CH<sub>2</sub>OH on Mo(110) precovered with 1.7 ethylbenzene molecules per nm², 1.75 nm² cell, PhEt: ethylbenzene / r²SCAN+rVV10//rev-vdW-DF2 (remark: the same calculation in rev-vdW-DF2 missed its lab check on clean surfaces; the search may have missed a lower arrangement of the layer; the clean surface's cell may differ in width) / change in adsorption energy from the clean surface (positive if weaker) 0.16 eV